First-principles data

r²SCAN+rVV10 predicts that HF adsorbed on bare Ru(0001) (coverage 0.99 per nm², intact) has a net Bader charge of the adsorbate of -0.05 e and a Δφ upon adsorption of -0.09 eV.